Relaxed structures from a DFT study of W on Si's site at the C core of the Lomer edge dislocation in SiC (F-43m)

They can include metastable forms and reference structures, such as a clean host or a free molecule. Learned potentials proposed many of the starting structures, and made any amorphous part.

The defect in the dipole's cell (C280Si279W, charge +1, net moment 1 μB), relaxed in r2SCAN:
560
Lattice="15.3561 -15.482 -1.5404 15.3562 15.482 1.5401 0 0 12.3218" pbc="T T T"
Si 15.318 -13.817 -0.002
C 16.97 -12.724 -0.002
C 13.919 -12.649 -0.002
Si 15.751 -9.392 0
Si 18.828 -9.442 0
Si 12.739 -9.315 0.002
Si 9.729 -9.203 0.006
C 20.431 -8.354 0
C 14.277 -8.263 0
C 17.315 -8.302 0
C 8.187 -8.196 0.004
C 11.27 -8.206 0.003
Si 6.649 -5.161 0.002
Si 9.725 -5.16 0.002
Si 12.733 -5.071 0.001
Si 15.728 -4.988 0
Si 18.814 -4.95 0
Si 21.954 -4.888 0.002
Si 25.114 -4.882 -0.004
C 8.186 -4.177 0.002
C 5.178 -4.059 0.001
C 11.195 -4.059 0.001
C 14.162 -3.906 0.001
C 17.211 -3.86 0
C 20.333 -3.791 0.001
C 26.743 -3.785 -0.007
C 23.528 -3.701 0.003
Si 7.038 -1.039 0.001
Si 9.337 -1.039 0.001
Si 4.179 -0.677 0
Si 12.196 -0.677 0
Si 1.129 -0.581 -0.001
Si 15.246 -0.583 0.001
Si 18.347 -0.516 0.002
Si 28.74 -0.511 -0.001
Si 21.536 -0.364 0.007
Si 25.547 -0.354 0.027
C 15.069 -14.905 1.538
Si 14.079 -11.558 1.537
Si 17.125 -11.63 1.539
C 18.76 -10.561 1.539
C 15.667 -10.486 1.538
C 12.679 -10.372 1.541
Si 8.187 -7.181 1.544
Si 11.272 -7.184 1.543
Si 14.287 -7.193 1.54
Si 17.325 -7.19 1.539
Si 20.431 -7.207 1.54
Si 23.541 -7.21 1.538
C 6.64 -6.177 1.543
C 9.733 -6.176 1.543
C 12.777 -6.117 1.542
C 15.787 -6.081 1.54
C 18.866 -6.074 1.54
C 21.984 -6.039 1.54
Si 8.187 -3.174 1.542
Si 5.251 -3.016 1.541
Si 11.123 -3.016 1.541
Si 14.038 -2.821 1.541
Si 17.092 -2.759 1.541
Si 20.249 -2.668 1.541
Si 26.836 -2.667 1.539
Si 23.533 -2.541 1.54
C 6.771 -2.048 1.541
C 9.603 -2.048 1.541
C 3.929 -1.758 1.54
C 12.444 -1.758 1.541
C 15.463 -1.67 1.541
C 18.556 -1.612 1.541
C 28.53 -1.609 1.536
C 21.767 -1.48 1.542
C 25.319 -1.482 1.548
Si 6.235 1.435 1.54
Si 10.14 1.434 1.54
Si 3.05 1.598 1.54
Si 13.326 1.597 1.54
Si 16.414 1.661 1.541
Si 19.434 1.759 1.544
Si 27.655 1.764 1.54
C 8.186 2.408 1.54
C 4.78 2.655 1.54
C 11.595 2.655 1.54
C 14.762 2.756 1.54
C 17.814 2.829 1.541
C 20.698 3.048 1.546
C 26.387 3.048 1.544
Si 6.621 5.944 1.539
Si 9.752 5.943 1.539
Si 12.903 6.038 1.539
Si 15.983 6.084 1.54
Si 18.99 6.165 1.544
Si 22.001 6.277 1.547
C 8.186 7.11 1.539
C 11.298 7.129 1.538
C 14.417 7.177 1.539
C 17.453 7.218 1.542
C 20.46 7.274 1.544
Si 18.997 10.41 1.542
Si 12.913 10.533 1.535
Si 16 10.494 1.539
C 14.515 11.625 1.536
C 17.567 11.576 1.54
Si 22.25 2.088 1.551
Si 24.832 2.091 1.567
C 23.542 3.322 1.551
Si 15.32 -13.817 3.077
C 16.971 -12.723 3.079
C 13.921 -12.647 3.076
Si 15.752 -9.39 3.077
Si 18.828 -9.442 3.078
Si 12.74 -9.313 3.079
Si 9.729 -9.203 3.084
C 20.431 -8.355 3.079
C 14.278 -8.262 3.08
C 17.316 -8.301 3.078
C 8.187 -8.196 3.085
C 11.27 -8.206 3.083
Si 6.649 -5.161 3.083
Si 9.725 -5.16 3.083
Si 12.734 -5.07 3.082
Si 15.729 -4.988 3.081
Si 18.817 -4.949 3.08
Si 21.96 -4.884 3.079
Si 25.121 -4.883 3.077
C 8.187 -4.176 3.082
C 5.178 -4.059 3.082
C 11.196 -4.058 3.082
C 14.163 -3.906 3.081
C 17.213 -3.86 3.081
C 20.337 -3.791 3.081
C 26.75 -3.794 3.074
C 23.541 -3.694 3.078
Si 7.038 -1.039 3.081
Si 9.337 -1.039 3.082
Si 4.179 -0.677 3.08
Si 12.197 -0.677 3.081
Si 1.129 -0.582 3.079
Si 15.247 -0.583 3.081
Si 18.351 -0.516 3.081
Si 28.739 -0.514 3.077
Si 21.545 -0.366 3.083
Si 25.546 -0.363 3.081
C 5.897 0.377 3.08
C 10.478 0.377 3.081
C 2.799 0.516 3.08
C 13.576 0.515 3.081
C 16.664 0.576 3.081
C 19.76 0.672 3.082
C 27.33 0.675 3.077
C 22.725 1.065 3.087
C 24.362 1.063 3.095
Si 8.187 3.576 3.079
Si 4.908 3.761 3.079
Si 11.467 3.76 3.08
Si 14.607 3.849 3.08
Si 17.655 3.918 3.082
Si 20.606 4.101 3.086
Si 26.482 4.106 3.082
Si 23.543 4.292 3.09
C 6.596 4.782 3.079
C 9.778 4.782 3.079
C 12.971 4.92 3.079
C 16.067 4.991 3.08
C 19.052 5.108 3.083
C 22.013 5.268 3.088
C 25.074 5.27 3.086
Si 11.295 8.277 3.077
Si 14.407 8.288 3.078
Si 17.443 8.287 3.081
Si 20.459 8.295 3.085
C 9.741 9.447 3.077
C 12.863 9.408 3.075
C 15.942 9.401 3.079
C 18.953 9.363 3.082
Si 14.639 12.724 3.078
Si 17.692 12.661 3.08
C 16.267 13.813 3.078
C 15.071 -14.903 4.619
Si 17.13 -11.627 4.617
Si 14.091 -11.547 4.609
C 18.763 -10.559 4.619
C 15.674 -10.48 4.615
C 12.682 -10.371 4.62
Si 8.187 -7.181 4.625
Si 11.272 -7.184 4.623
Si 14.287 -7.194 4.621
Si 17.324 -7.191 4.619
Si 20.431 -7.208 4.618
Si 23.541 -7.213 4.617
C 6.641 -6.177 4.624
C 9.734 -6.176 4.623
C 12.777 -6.118 4.622
C 15.787 -6.082 4.621
C 18.866 -6.075 4.62
C 21.984 -6.041 4.617
Si 8.187 -3.173 4.622
Si 5.251 -3.016 4.622
Si 11.124 -3.016 4.622
Si 14.039 -2.821 4.621
Si 17.092 -2.759 4.621
Si 20.249 -2.669 4.621
Si 26.844 -2.675 4.612
Si 23.534 -2.545 4.617
C 6.771 -2.048 4.622
C 9.603 -2.048 4.622
C 3.93 -1.758 4.621
C 12.445 -1.758 4.621
C 15.463 -1.67 4.621
C 18.557 -1.612 4.622
C 28.532 -1.611 4.617
C 21.769 -1.482 4.622
C 25.326 -1.489 4.613
Si 6.236 1.435 4.62
Si 10.141 1.434 4.621
Si 3.051 1.599 4.619
Si 13.326 1.597 4.621
Si 16.415 1.661 4.621
Si 19.435 1.758 4.622
Si 27.659 1.765 4.612
Si 22.253 2.085 4.624
Si 24.837 2.09 4.62
C 8.187 2.408 4.62
C 4.78 2.655 4.62
C 11.595 2.655 4.62
C 14.762 2.756 4.62
C 17.815 2.828 4.622
C 20.701 3.046 4.625
C 26.389 3.049 4.622
C 23.545 3.319 4.631
Si 6.621 5.943 4.619
Si 9.753 5.943 4.618
Si 12.903 6.038 4.619
Si 15.984 6.084 4.62
Si 18.992 6.164 4.623
Si 22.003 6.274 4.628
C 8.187 7.109 4.618
C 11.299 7.128 4.617
C 14.418 7.176 4.617
C 17.454 7.218 4.621
C 20.462 7.272 4.626
Si 18.997 10.41 4.622
Si 12.915 10.53 4.616
Si 16.001 10.493 4.62
C 14.517 11.622 4.618
C 17.567 11.576 4.62
C 13.947 -12.626 6.145
C 26.759 -3.811 6.144
C 23.53 -3.709 6.15
Si 25.556 -0.362 6.128
Si 15.334 -13.809 6.153
C 16.979 -12.72 6.158
Si 15.752 -9.392 6.158
Si 18.829 -9.442 6.159
Si 12.74 -9.316 6.161
Si 9.73 -9.204 6.166
C 20.431 -8.354 6.159
C 14.278 -8.264 6.161
C 17.316 -8.302 6.16
C 8.188 -8.196 6.165
C 11.271 -8.208 6.164
Si 6.649 -5.16 6.163
Si 9.725 -5.16 6.163
Si 12.734 -5.071 6.162
Si 15.729 -4.989 6.161
Si 18.815 -4.95 6.16
Si 21.954 -4.893 6.155
Si 25.12 -4.891 6.155
C 8.187 -4.176 6.163
C 5.178 -4.059 6.162
C 11.196 -4.059 6.162
C 14.163 -3.906 6.161
C 17.212 -3.86 6.161
C 20.335 -3.792 6.161
Si 7.038 -1.039 6.162
Si 9.337 -1.039 6.162
Si 4.18 -0.677 6.161
Si 12.197 -0.677 6.161
Si 1.131 -0.581 6.159
Si 15.247 -0.583 6.161
Si 18.349 -0.516 6.161
Si 28.743 -0.513 6.155
Si 21.539 -0.367 6.16
C 5.898 0.377 6.161
C 10.478 0.377 6.161
C 2.801 0.516 6.16
C 13.576 0.515 6.161
C 16.663 0.576 6.162
C 19.76 0.671 6.163
C 27.336 0.68 6.155
C 22.724 1.063 6.168
C 24.357 1.053 6.164
Si 8.188 3.576 6.16
Si 4.91 3.761 6.16
Si 11.467 3.76 6.16
Si 14.607 3.849 6.16
Si 17.655 3.918 6.161
Si 20.604 4.102 6.162
Si 26.485 4.11 6.155
Si 23.55 4.286 6.168
C 6.597 4.783 6.16
C 9.779 4.782 6.159
C 12.971 4.921 6.16
C 16.067 4.992 6.16
C 19.052 5.108 6.162
C 22.018 5.261 6.172
C 25.076 5.269 6.166
Si 11.298 8.274 6.157
Si 14.41 8.285 6.157
Si 17.445 8.286 6.161
Si 20.459 8.296 6.164
C 9.742 9.443 6.156
C 12.868 9.401 6.154
C 15.944 9.399 6.16
C 18.954 9.363 6.162
Si 14.641 12.723 6.158
Si 17.693 12.661 6.16
C 16.269 13.813 6.159
C 25.301 -1.575 7.636
C 15.092 -14.896 7.696
Si 14.088 -11.551 7.698
Si 17.131 -11.627 7.7
C 18.763 -10.559 7.7
C 15.672 -10.483 7.7
C 12.679 -10.375 7.702
Si 8.187 -7.181 7.705
Si 11.272 -7.184 7.703
Si 14.287 -7.194 7.702
Si 17.324 -7.192 7.701
Si 20.43 -7.208 7.7
Si 23.54 -7.212 7.699
C 6.64 -6.177 7.704
C 9.734 -6.176 7.704
C 12.777 -6.118 7.702
C 15.786 -6.082 7.701
C 18.865 -6.075 7.701
C 21.983 -6.04 7.699
Si 8.187 -3.174 7.703
Si 5.252 -3.016 7.702
Si 11.123 -3.016 7.702
Si 14.037 -2.821 7.702
Si 17.089 -2.76 7.701
Si 20.24 -2.672 7.702
Si 26.859 -2.71 7.683
Si 23.494 -2.576 7.685
C 6.771 -2.048 7.702
C 9.603 -2.048 7.702
C 3.931 -1.758 7.701
C 12.444 -1.758 7.702
C 15.461 -1.67 7.702
C 18.553 -1.612 7.702
C 28.532 -1.607 7.699
C 21.76 -1.48 7.703
Si 6.238 1.436 7.701
Si 10.14 1.435 7.701
Si 3.057 1.6 7.699
Si 13.325 1.597 7.701
Si 16.413 1.662 7.701
Si 19.43 1.759 7.701
Si 27.705 1.802 7.673
Si 22.24 2.094 7.694
Si 24.858 2.086 7.663
C 8.187 2.408 7.7
C 4.783 2.656 7.7
C 11.595 2.655 7.701
C 14.761 2.757 7.701
C 17.813 2.829 7.702
C 20.695 3.051 7.702
C 26.398 3.05 7.7
C 23.556 3.303 7.721
Si 6.622 5.943 7.7
Si 9.753 5.943 7.7
Si 12.904 6.038 7.7
Si 15.984 6.084 7.701
Si 18.992 6.164 7.703
Si 22.003 6.275 7.707
C 8.187 7.11 7.699
C 11.299 7.128 7.699
C 14.418 7.176 7.699
C 17.454 7.217 7.702
C 20.462 7.272 7.705
Si 18.998 10.41 7.702
Si 12.922 10.52 7.692
Si 16.003 10.492 7.7
C 14.519 11.621 7.699
C 17.568 11.576 7.701
Si 15.329 -13.811 9.241
C 16.976 -12.721 9.24
C 13.937 -12.634 9.245
Si 15.751 -9.392 9.242
Si 18.828 -9.442 9.241
Si 12.739 -9.316 9.243
Si 9.729 -9.204 9.246
C 20.431 -8.354 9.241
C 14.277 -8.264 9.242
C 17.315 -8.302 9.241
C 8.187 -8.197 9.245
C 11.271 -8.208 9.243
Si 6.649 -5.161 9.244
Si 9.725 -5.16 9.244
Si 12.733 -5.071 9.242
Si 15.728 -4.989 9.242
Si 18.813 -4.951 9.241
Si 21.951 -4.891 9.24
Si 25.115 -4.887 9.239
C 8.187 -4.176 9.243
C 5.178 -4.059 9.243
C 11.196 -4.059 9.243
C 14.162 -3.906 9.242
C 17.211 -3.86 9.242
C 20.331 -3.792 9.242
C 26.749 -3.796 9.239
C 23.528 -3.699 9.239
Si 7.039 -1.039 9.242
Si 9.337 -1.039 9.243
Si 4.184 -0.677 9.241
Si 12.195 -0.677 9.242
Si 1.143 -0.58 9.239
Si 15.243 -0.583 9.242
Si 18.338 -0.516 9.242
Si 28.776 -0.499 9.236
Si 21.502 -0.367 9.245
W 25.586 -0.315 9.182
C 5.9 0.378 9.241
C 10.477 0.377 9.242
C 2.807 0.517 9.24
C 13.574 0.515 9.242
C 16.658 0.576 9.242
C 19.746 0.672 9.243
C 27.432 0.76 9.219
Si 8.188 3.576 9.241
Si 4.91 3.761 9.241
Si 11.467 3.76 9.241
Si 14.606 3.85 9.241
Si 17.654 3.918 9.242
Si 20.603 4.103 9.246
Si 26.481 4.105 9.245
C 6.597 4.783 9.24
C 9.778 4.783 9.24
C 12.97 4.921 9.241
C 16.066 4.992 9.241
C 19.051 5.108 9.243
C 22.016 5.263 9.246
C 25.075 5.267 9.246
Si 11.297 8.274 9.239
Si 14.409 8.286 9.24
Si 17.444 8.286 9.242
Si 20.459 8.296 9.244
C 9.741 9.445 9.239
C 12.866 9.404 9.239
C 15.944 9.399 9.241
C 18.954 9.363 9.242
Si 14.643 12.722 9.239
Si 17.694 12.66 9.24
C 16.27 13.814 9.24
C 24.204 1.029 9.314
C 22.654 1.1 9.254
Si 23.547 4.289 9.254
C 15.069 -14.903 10.778
Si 14.085 -11.552 10.786
Si 17.128 -11.628 10.782
C 18.761 -10.56 10.781
C 15.67 -10.483 10.783
C 12.679 -10.373 10.783
Si 8.187 -7.182 10.785
Si 11.272 -7.184 10.784
Si 14.286 -7.194 10.782
Si 17.323 -7.192 10.782
Si 20.43 -7.207 10.781
Si 23.54 -7.212 10.78
C 6.64 -6.177 10.784
C 9.733 -6.177 10.784
C 12.777 -6.118 10.783
C 15.786 -6.082 10.782
C 18.864 -6.075 10.782
C 21.983 -6.039 10.781
Si 8.187 -3.174 10.783
Si 5.251 -3.016 10.783
Si 11.123 -3.016 10.783
Si 14.037 -2.821 10.782
Si 17.088 -2.76 10.782
Si 20.238 -2.67 10.783
Si 26.851 -2.666 10.773
Si 23.492 -2.558 10.787
C 6.771 -2.048 10.783
C 9.603 -2.048 10.783
C 3.93 -1.758 10.781
C 12.443 -1.758 10.782
C 15.46 -1.67 10.782
C 18.551 -1.611 10.782
C 28.531 -1.599 10.773
C 21.753 -1.477 10.783
C 25.265 -1.495 10.814
Si 6.237 1.435 10.782
Si 10.14 1.434 10.782
Si 3.055 1.6 10.781
Si 13.325 1.597 10.782
Si 16.411 1.662 10.783
Si 19.427 1.76 10.786
Si 27.689 1.788 10.792
Si 22.232 2.103 10.809
C 8.187 2.408 10.781
C 4.782 2.656 10.781
C 11.594 2.655 10.781
C 14.76 2.757 10.782
C 17.81 2.83 10.783
C 26.388 3.043 10.785
C 20.687 3.056 10.792
C 23.541 3.32 10.794
Si 6.621 5.944 10.781
Si 9.752 5.943 10.78
Si 12.903 6.038 10.781
Si 15.983 6.084 10.782
Si 18.991 6.164 10.784
Si 22.002 6.275 10.786
C 8.186 7.11 10.78
C 11.298 7.129 10.78
C 14.417 7.176 10.781
C 17.453 7.217 10.782
C 20.461 7.273 10.784
Si 18.997 10.41 10.783
Si 12.917 10.525 10.78
Si 16.002 10.492 10.781
C 14.517 11.623 10.779
C 17.567 11.576 10.781
Si 24.833 2.095 10.858
C 5.897 0.377 12.322
C 10.477 0.377 12.322
C 2.8 0.516 12.321
C 13.575 0.515 12.322
C 16.662 0.576 12.322
C 19.757 0.673 12.324
C 27.33 0.678 12.317
C 22.719 1.067 12.332
Si 8.187 3.576 12.321
Si 4.909 3.761 12.321
Si 11.467 3.76 12.321
Si 14.606 3.849 12.322
Si 17.653 3.919 12.324
Si 20.6 4.106 12.332
Si 26.482 4.106 12.33
Si 23.543 4.295 12.338
C 6.596 4.783 12.321
C 9.778 4.782 12.321
C 12.97 4.921 12.321
C 16.065 4.992 12.322
C 19.049 5.11 12.326
C 22.011 5.268 12.328
C 25.075 5.27 12.327
Si 11.295 8.275 12.32
Si 14.408 8.287 12.321
Si 17.444 8.286 12.323
Si 20.458 8.296 12.325
C 9.739 9.447 12.319
C 12.864 9.406 12.32
C 15.943 9.4 12.321
C 18.953 9.363 12.323
Si 14.641 12.725 12.318
Si 17.693 12.661 12.321
C 16.269 13.815 12.319
C 24.351 1.061 12.358
